DFT results

Task: estimate the M06-SX result for LaNbSe4 [No. 13].
Answer: theoretical Eg 1.41 eV